DFT results

* matlockite-type barium hydride chloride, (100)-oriented surface, 6.5 Å slab: GGA-PBE calculated energy band gap 3.1 eV
* Zr4CN3 [C2/m, monoclinic], (010)-oriented surface, 8.1 Å slab: GGA-PBE calculated energy band gap 0.0 eV